Simulation summary

crystal, space group, functional, remark, result
A15 V3Co, -, TM, -, calculated band gap Eg 0.00 eV
SrZrSO6, P312, r2SCAN, without LO-TO splitting, highest-frequency Γ mode without LO–TO splitting 753 1/cm